formula & symmetry & system & method & remark & result \\
\hline
calcium nitride fluoride & Fd$\bar{3}$m, no. 227 & point defect V$_{N}$ & r2SCAN with HSE06 band edges & - & unpaired electron count at charge +3 0.00; unpaired electron count at charge +2 1; unpaired electron count at charge +1 0.00 \\
monoclinic Cu$_2$S$_3$Si & - & point defect V$_{S}$, site 4a at 0.37 0.42 0.12 & r2SCAN with HSE06 band edges & further charges may be stable & unpaired electron count at charge 0 0.00; unpaired electron count at charge -1 1; unpaired electron count at charge -2 0.00 \\
Mg2HgS3 & Fdd2 & Fe on Mg's site, site 8a at 0 0 0 & r2SCAN with HSE06 band edges & - & unpaired electron count at charge +1 5; unpaired electron count at charge 0 4 \\
Ca$_4$N$_4$Si & P2$_1$/c, no. 14 & point defect Al$_{Si}$ & r2SCAN with HSE06 band edges & further charges may be stable & unpaired electron count at charge +2 1; unpaired electron count at charge 0 1; unpaired electron count at charge -1 0.00 \\
trirutile-type magnesium ditantalate & - & point defect W$_{Ta}$ & r2SCAN with HSE06 band edges & - & unpaired electron count at charge +1 0.00; unpaired electron count at charge 0 1; unpaired electron count at charge -1 0.00; unpaired electron count at charge -2 1 \\
1T-platinum disulphide & - & point defect F$_{S}$ & r2SCAN+rVV10 with HSE06 band edges & - & unpaired electron count at charge +1 0.00; unpaired electron count at charge 0 1 \\
Bi$_7$O$_{18}$Ta$_3$ & P1, no. 1 & point defect Cl$_{O}$, site 1a at 0.12 0.51 0.43 & r2SCAN with HSE06 band edges & - & unpaired electron count at charge +1 0.00; unpaired electron count at charge 0 1; unpaired electron count at charge -1 0.00 \\
F$_{10}$SrTe$_2$ & C2/c, no. 15 & point defect F$_{i}$ & r2SCAN+rVV10 with HSE06 band edges & - & unpaired electron count at charge +1 0.00; unpaired electron count at charge 0 1; unpaired electron count at charge -1 0.00 \\
Li$_8$N$_2$Te & I4$_1$md, no. 109 & point defect Si$_{N}$ & r2SCAN with HSE06 band edges & further charges may be stable & unpaired electron count at charge +3 0.00; unpaired electron count at charge 0 1; unpaired electron count at charge -1 0.00 \\
Ca$_3$S$_2$Se & P$\bar{3}$m1, no. 164 & point defect V$_{S}$ & r2SCAN with HSE06 band edges & further charges may be stable & unpaired electron count at charge +2 0.00; unpaired electron count at charge +1 1; unpaired electron count at charge 0 0.00 \\
beta-GaSe & P63/mmc & Sb on Se's site & r2SCAN+rVV10 with HSE06 band edges & - & unpaired electron count at charge 0 1; unpaired electron count at charge -1 0.00 \\
B$_3$HoLi$_6$O$_9$ & P2$_1$/c, no. 14 & point defect B$_{i}$ & r2SCAN with HSE06 band edges & further charges may be stable & unpaired electron count at charge +3 0.00; unpaired electron count at charge +1 0.00; unpaired electron count at charge -1 0.00; unpaired electron count at charge -2 1; unpaired electron count at charge -3 0.00 \\
zinc-blende GeSi & - & point defect N$_{i}$ & r2SCAN with HSE06 band edges & - & unpaired electron count at charge +1 0.00; unpaired electron count at charge 0 1; unpaired electron count at charge -1 0.00 \\
orthorhombic scandium tungstate & - & point defect Cl$_{O}$, site 8d at 0.17 0.36 0.2 & r2SCAN with HSE06 band edges & - & unpaired electron count at charge +1 0.00; unpaired electron count at charge 0 1; unpaired electron count at charge -1 0.00 \\
KTP-type potassium germanyl phosphate & - & point defect N$_{O}$, site 4a at 0.11 0.81 0.53 & r2SCAN with HSE06 band edges & - & unpaired electron count at charge +1 0.00; unpaired electron count at charge 0 1; unpaired electron count at charge -1 0.00 \\
CoNbO$_4$ & C2/m, no. 12 & point defect Co$_{i}$ & r2SCAN with HSE06 band edges & further charges may be stable & unpaired electron count at charge +2 3; unpaired electron count at charge +1 4 \\
potassium beryllium phosphate & Pna2$_1$, no. 33 & point defect O$_{i}$ & r2SCAN with HSE06 band edges & - & unpaired electron count at charge +1 1; unpaired electron count at charge 0 0.00; unpaired electron count at charge -1 1; unpaired electron count at charge -2 0.00 \\
Tb3WO6(BO3) & P63 & W vacancy & r2SCAN with HSE06 band edges & further charges may be stable & unpaired electron count at charge +4 0.00; unpaired electron count at charge +3 1; unpaired electron count at charge 0 2; unpaired electron count at charge -1 1; unpaired electron count at charge -2 0.00; unpaired electron count at charge -4 0.00 \\
argyrodite-type Ag$_7$S$_6$Ta & Pc, no. 7 & point defect W$_{Ta}$ & r2SCAN with HSE06 band edges & further charges may be stable & unpaired electron count at charge +1 0.00; unpaired electron count at charge 0 1 \\
Ba2Al2O5 & Imma & Ti on Al's site, site 4a at 0 0 0 & r2SCAN with HSE06 band edges & The perfect crystal gains by a distortion that a defect or a carrier set off in another calculation, so it is probably unstable at 0 K, and these numbers are for the undistorted form; Its formation energy is below zero at every Fermi level, so either the crystal takes up this defect in bulk, or a competing phase that would limit it isn't listed & unpaired electron count at charge +1 0.00; unpaired electron count at charge 0 1; unpaired electron count at charge -1 2 \\
LiBO2 & I-42d & Mg on Li's site & r2SCAN with HSE06 band edges & further charges may be stable & unpaired electron count at charge +1 0.00; unpaired electron count at charge 0 1 \\
Cs2NaErCl6 & Fm-3m & Na on Cs's site & r2SCAN+rVV10 with HSE06 band edges & - & unpaired electron count at charge 0 0.00; unpaired electron count at charge -1 1 \\
O$_7$STe$_2$ & Pmn2$_1$, no. 31 & point defect O$_{i}$ & r2SCAN+rVV10 with HSE06 band edges & The perfect crystal gains by a distortion that a defect or a carrier set off in another calculation, so it is probably unstable at 0 K, and these numbers are for the undistorted form & unpaired electron count at charge +2 2; unpaired electron count at charge +1 1; unpaired electron count at charge 0 0.00; unpaired electron count at charge -2 0.00 \\
Ruddlesden–Popper O$_7$Sr$_3$Ti$_2$ & - & point defect Ti$_{Sr}$, site 4e at 0 0 0.18 & r2SCAN with HSE06 band edges & further charges may be stable & unpaired electron count at charge +2 0.00; unpaired electron count at charge +1 1 \\